Computed values

Formula	Space group	System	Functional	Remark	Result
Sr3ScTa2O9	P-3m1	neutral antisite Sc on the Sr sublattice (Sc_{Sr}) (site 1 of 2), 30-atom supercell	DFT (r2SCAN)	-	density of states within about 0.4 eV of the Fermi energy 0.328 states/eV per atom
Ca6Pd5Ag	Cmmm	(010) facet, 22.3 Å thin film	r2SCAN-L	doubtful	density of states within about 0.2 eV of the Fermi energy 0.299 states/eV per atom
Hf3TiC4	Cmce	-	DFT-PBEsol	-	atomic volume 12 Å³/atom
YAg2In	Fm-3m	(110) surface, 7.3 Å film	DFT (r2SCAN)	-	surface energy 1.1 J/m^2
Ca2Pb4Se3S3	Pmmm	-	N12-SX	-	E_onset (α = 10 μm⁻¹) 2.570 eV; optical reflectance for 589 nm light 32.65 %; n at 589 nm 3.665; extinction coefficient k at 589 nm 0.044; n at 193 nm 1.493; extinction coefficient k at 193 nm 2.063
high-temperature BaSiO3	-	(001) facet, 12.4 Å thin film	DFT (r2SCAN)	-	surface energy 0.5 J/m^2
Ta3Nb3Pt2	R32	-	optB88-vdW	-	density of states within about 0.4 eV of the Fermi energy 1.040 states/eV per atom
Sc8Se3S4	C2/m	P substitutional on S (P_{S}) (site 3 of 3), 1/8 substitution	GAM	-	density of states within about 0.4 eV of the Fermi energy 0.529 states/eV per atom
Y3Co	Pnma	(100) facet, 3.4 Å thin film	DFT (r2SCAN)	-	density of states within about 0.2 eV of the Fermi energy 1.046 states/eV per atom
VRuCoGa	F-43m	(110) surface, 6.2 Å film	MACE-MPA-0 (machine-learned potential)	-	surface energy 2.0 J/m^2
Ni2GaP	P2_1/c	-	BEEF-vdW	-	density of states within about 0.4 eV of the Fermi energy 0.333 states/eV per atom
In6NPSb4	Pmm2	-	DFT-PBEsol	-	density of states within about 0.4 eV of the Fermi energy 0.133 states/eV per atom